* monoclinic HfO2 (space group P21/c), C on O's site next to Sc on Hf's site, charge +2, spin 1/2, on the O site with 3 Hf at a mean 2.08 Å, about C1 symmetry, nucleus: Hf with 6 O at 2.03 to 2.29 Å and 1 C at 2.44 Å, 2.44 Å from the atom with the most spin: PBEsol on HSE06 geometries (remark: the isotropic part lacks core polarization) isotropic ¹⁷⁷Hf hyperfine coupling a 63.2 MHz, axial ¹⁷⁷Hf hyperfine coupling b (A∥ = a + 2b) 6.55 MHz